DFT results

With r2SCAN molecular dynamics, we obtain for one impact of a neutral 25 eV He atom on bare (0001) surface of β-Si3N4 in a reconstructed form (incidence along the surface normal, lateral distance 1.78 Å to the N atom 0.8 Å below the top and 0.46 Å to the Si atom 1.9 Å below the top, slab temperature 0 K, at peak projectile force) (remark: the pseudopotentials make the closest collision's repulsion too low; one trajectory, not a mean) an instantaneous distance of the projectile from the nearest silicon atom of 0.89 angstrom, a projectile depth below the topmost host atom (negative if above) of 1.26 angstrom and a projectile kinetic energy of 7.62 eV.